Computed values

hydroxylated m-HfO2(-111) surface (OH coverage: 2.3 nm⁻² terminal, 2.3 nm⁻² bridging), band of the Ru-C stretch of CH bonded to two C and Ru (2 modes per cell) at the reacting site after the step O-H* + Ru(EtCp)(dmpd) → O-Ru(EtCp)* + Hdmpd (dmpd = 2,4-dimethylpentadienyl), A_cell = 1.3 nm² | rev-vdW-DF2 (remark: the product may have lower forms) | mean length of the bonds involved in the stretch: 2.138 Å
α-cristobalite SiO2(101) with 4.9 single silanols per nm², band of the symmetric N-C stretch of CH3 bonded to N (the lower in wavenumber of 2 such; one mode per cell) at the reacting site after the step Hf-O-H* + SiH(NMe2)3 → Hf-O-SiH(NMe2)2* + HNMe2 (earlier: HfCl4 binds at O-H and loses Cl as HCl, then H2O replaces the grafted group's Cl with OH, releasing HCl (three times)), 1.6 nm² cell | r²SCAN+rVV10 (remark: the product may have lower forms) | mean length of the bonds involved in the stretch: 1.474 Å | interatomic force constant along the bond axis, from the Cartesian Hessian: 18.1 eV/Å² | relative contribution of the named vibration to the band: 53 %
β-phase Si3N4 (0001) surface with areal densities of 6.0 NH2/nm² and 6.0 NH/nm², band of the antisymmetric Si-N stretch of NH2 bonded to two Si (one mode per cell) at the reacting site before the step N-MoF5* + NH3 → N-MoF4(NH2)* + HF (earlier: MoF6 binds at N-H and loses F as HF; one surface proton had also moved), A_cell = 1.5 nm² | GGA-PBEsol | mean length of the bonds involved in the stretch: 1.821 Å
hydroxylated alpha-Al2O3 (0001) carrying 15.3 × 10¹⁴ bridging OH/cm², band of the antisymmetric Si-C stretch of CH3 bonded to Si (one mode per cell) at the reacting site after the step O-H* + O-SiMe2(NMe2)* → (O)2SiMe2* + HNMe2 (earlier: SiMe2(NMe2)2 binds at O-H and loses NMe2 as HNMe2), A_cell = 1.4 nm² | r²SCAN+rVV10 (remark: the product may have lower forms) | mean length of the bonds involved in the stretch: 1.878 Å | interatomic force constant along the bond axis, from the Cartesian Hessian: 14.1 eV/Å² | relative contribution of the named vibration to the band: 68 %